Computed values

NH3 on GaN(10-10) capped by one F per surface Ga and one H per surface N, coverage 1.01 per nm², intact by r2SCAN+rVV10 => net Bader charge on the adsorbate 0.07 e, vacuum level shift on adsorption -0.64 eV
Si(100)-(2×1), with one H on each dimer atom, etch step (*Si)2(*SiH)CH + HCl(g) → (*Si)2CH2 + *SiHCl (HCl breaking the C-Si dimer bond; C in place of the reacting Si atom), 1.18 nm² cell by HSE06-D3(BJ)//r2SCAN+rVV10 with a CCSD(T) cluster correction (remark: r2SCAN+rVV10 missed its lab check on barriers) => activation barrier (from the adsorbed state) 2.01 eV, transition-state energy (relative to the separated reactants) 1.75 eV, reverse barrier 3.56 eV, overall barrier (largest rise from any state to a later one) 2.01 eV
dried amorphous SiO2, with strained, exposed Si and 1.4 free OH per nm², reaction PH2(tBu) → PH2* + tBu* (opening one of the surface's Si-O bonds; PH2(tBu) = (tert-butyl)phosphine), 1.45 nm² cell by HSE06-D3(BJ)//r2SCAN+rVV10 (remark: not checked against measurements; one patch of a glass that a learned potential made; the slab has a lower form) => reaction energy (from the separated reactants to the adsorbed products, with the surface annealed) -0.90 eV
Ti(CH3C(CH2)CH3)I3 adsorbed on Al-terminated γ-TiAl(110) by RPBE//rev-vdW-DF2 (remark: the same calculation in rev-vdW-DF2 missed its lab check; some starts fell apart, so it may be short-lived) => formation energy (against Ti(s), CH4(g), HI(g) and H2(g)) 0.04 eV
gas-phase dissociation MgCpH → MgCp + H by CCSD(T)//ωB97X-D3(BJ) (remark: not checked against measurements) => bond dissociation energy at 0 K 3.02 eV
the Pt-rich antiphase boundary on (1 1 1) with displacement vector 1/2[1 0 0] in fluorite PtAl2 by r²SCAN => excess volume per area (against the perfect crystal with as many atoms) -0.40 Å, shortest Al-Al distance 2.89 Å, shortest Al-Pt distance 2.51 Å, shortest Pt-Pt distance 2.99 Å
reaction Ir(Me-amd)(CO)2* → Ir(Me-amd)(CO)* + CO* on Ir(111), Me-amd: N,N'-dimethylacetamidinate by optB88-vdW//rev-vdW-DF2 (remark: the same calculation in rev-vdW-DF2 missed its lab check) => activation barrier from the adsorbed reactant 0.14 eV, energy of the transition state relative to the gas-phase reactant -3.21 eV
SiC (silicon carbide) [P63mc], basal Shockley partial with an angle of 90° between its Burgers vector and line direction, 4H polytype, Burgers vector 1/3⟨1-100⟩, line along ⟨11-20⟩, glide plane (0001), core structure: glide set, with the single-period reconstruction, dipole array with cores 19 Å apart by r²SCAN (remark: not checked against measurements) => core energy (core radius b, mean of the C and Si cores) 0.656 eV/Å, line energy (core, elastic and stacking fault parts, mean of the C and Si cores) 1.469 eV/Å, prelogarithmic elastic factor 0.374 eV/Å, excess volume per unit length (mean of the C and Si cores) 0.4 Å³/Å
a free-standing (-101) film of 8 cation layers cut from monoclinic (P21/c) HfO2, with 1 × (O replaced by NH) on each face per 35 Å² cell by r2SCAN+rVV10 (remark: not checked against measurements) => effective coordination number in cation layer 1 (counted from the surface, mean of both faces) 5.2, effective coordination number in cation layer 2 (counted from the surface, mean of both faces) 6.8, effective coordination number in cation layer 3 (counted from the surface, mean of both faces) 6.7, effective coordination number in cation layer 4 (counted from the surface, mean of both faces) 6.8
tetragonal (P42/nmc) HfO2 with Sc on 6.25% of the cation sites and compensating vacancies on 1.56% of the O sites, clamped to the polar phase's (001) plane at -3% biaxial strain, in its own lowest orientation, one quasi-random Hf30Sc2O63 cell by r²SCAN (remark: the same calculation in r2SCAN+rVV10 missed its lab check; the tetragonal cell is distorted, and is tetragonal only on average) => mean static permittivity (at fixed strain) 30.4, static permittivity normal to the film (at fixed strain, with its fourfold axis along the film's normal) 18.5, lowest principal static permittivity (at fixed strain) 18.5, middle principal static permittivity (at fixed strain) 32.5, highest principal static permittivity (at fixed strain) 40.2
an isolated pair of neutral Pd and Pt atoms, lowest electronic state found, head-on collision, by centre-of-mass energy by scalar-relativistic Hartree-Fock (remark: not checked against measurements) => distance of closest approach (at 300 eV) 0.974 Å, distance of closest approach (at 1000 eV) 0.741 Å, distance of closest approach (at 3000 eV) 0.545 Å
Zr2Cd [I4/mmm] by PBEsol => lattice constant a 3.036 Å, lattice constant c 13.882 Å
non-crystalline Ga-Zn oxide of metal composition Ga:Zn = 1:2, Ga atom (bonded to 4 O; 3.45 Å from the defect) at interstitial H (charge -1; as H on metal; nearest metals Ga at 1.5 Å, Zn at 2.2 Å, Zn at 2.3 Å, Zn at 2.9 Å and Zn at 3.4 Å) by HSE06 on r2SCAN geometries (remark: such values missed their lab check; a learned potential made the glass; usually not the lowest form at this charge) => quadrupole coupling C_Q of ⁷¹Ga 24.6 MHz
an adatom of Sn on free-standing monolayer 2H-MoS2 by dielectric-dependent range-separated hybrid r2SCAN => most stable charge with Fermi level in mid gap 1 e, highest stable charge 2 e, lowest stable charge 0.00 e
La2NiGa10 [I4/mmm], r2SCAN structure by HSE06 + Boltzmann transport with a constant relaxation time (remark: the same calculation in r2SCAN missed its lab check on Hall coefficients for a constant mean free path; a component's sign depends on the scattering that is assumed; so anisotropic that a polycrystal's value can lie far from the mean) => ordinary weak-field Hall coefficient at 295 K (negative if electron-like) (field along a) 10.8 ×10⁻¹⁰ m³/C, ordinary weak-field Hall coefficient at 295 K (negative if electron-like) (field along c) 5.15 ×10⁻¹⁰ m³/C, ordinary weak-field Hall coefficient at 295 K (negative if electron-like) (averaged over directions) 8.92 ×10⁻¹⁰ m³/C
SiF2 on clean TiN(100), coverage 0.86 per nm², intact by r2SCAN+rVV10 (remark: this method missed its lab check) => adsorption energy (negative if bound) -2.19 eV
Pca2_1 Hf0.5Zr0.5O2 (001) slab in vacuum (2 cation layers), polar axis c, Hf and Zr in alternate planes, with 2 × (O replaced by 2 F) on each face per 26 Å² cell, faces named by its polarization as cut by HSE06 on r2SCAN+rVV10 geometries (remark: not checked against measurements; the film left that phase as it relaxed, and what it became depends on the search) => excess energy per surface area (mean of both faces, relative to the crystal and free HF and H2O at 0 K) -1.462 J/m², energy relative to the bulk monoclinic (P21/c) phase and free HF and H2O at 0 K -1139.4 meV per cation, vacuum level at the polarization's positive face minus that at its negative face 0.00 eV
wurtzite AlN with Be on 25% of the cation sites and Si on 25% of the cation sites, stress-free, one quasi-random Al24Be12Si12N48 cell by r2SCAN+rVV10 (remark: not checked against measurements) => lattice constant a 3.000 Å, lattice constant c 4.826 Å
a-InGaZnO4 slab with 6.9 surface OH per nm², reaction SiMe3(NMe2) → SiMe3* + NMe2* (SiMe3(NMe2) = (dimethylamino)trimethylsilane), 1.16 nm² cell by r2SCAN+rVV10 (remark: one patch of a glass that a learned potential made; the slab has a lower form) => length of the new Si-O bond in the product 1.68 Å, length of the new N-Ga bond in the product 1.86 Å
gas-phase reaction MoO2HF → MoO2 + HF by transition-state theory on PBE0-D3(BJ)//ωB97M-V (remark: not checked against measurements; the saddle lies below the separated products; the products need a change of spin) => log10 of the high-pressure rate constant in s⁻¹ (200 °C) -17.3, log10 of the high-pressure rate constant in s⁻¹ (300 °C) -11.9, log10 of the high-pressure rate constant in s⁻¹ (400 °C) -8.1
[Pd(NH3)4]2+ cation in aqueous media, square planar, singlet by B3LYP-D4/C-PCM with no outer waters => bond length from Pd to ammonia 2.065 Å
corundum (alumina), C(Al)–N(O), charge +1, spin 1/2, about C1 symmetry, nucleus: C with 2 O at 1.31 Å and 1 N at 1.33 Å, part of the defect, 1.33 Å from the atom with the most spin by r2SCAN on HSE06 geometries (remark: this charge is never the stable one; in a test radical the isotropic part was over 25% off the all-electron value) => isotropic ¹³C hyperfine coupling a -24.7 MHz, axial ¹³C hyperfine coupling b (A∥ = a + 2b) 2.07 MHz
Si0.5Ge0.5(100)-(2×1):Cl surface (one Cl on each dimer atom) with 0.8 O per nm² then adsorbed, removal of one surface atom as SiCl(g), 1.23 nm² cell by RPBE//r2SCAN+rVV10 (remark: not checked against measurements; a rebuilt layer, which a real surface needn't reach; an upper bound; one random arrangement of the alloy) => removal energy (at the easiest site found, with any ligands taken from the surface) 4.32 eV
Co (0001), bare, reaction MoO2Br2 → MoO2Br* + Br*, 0.84 nm² cell, gas at 10 Pa by transition-state theory on r2SCAN+rVV10 (remark: this method missed its lab check on sticking probabilities; the adsorbed molecule has a nearly broken bond; the product can fall back, so it assumes a further step that takes 1 s) => log10 of the net rate per site in s⁻¹, ignoring competing reactions (150 °C) 2.8, log10 of the net rate per site in s⁻¹, ignoring competing reactions (250 °C) 2.2, log10 of the net rate per site in s⁻¹, ignoring competing reactions (350 °C) 1.8, log10 of the net rate per site in s⁻¹, ignoring competing reactions (450 °C) 1.5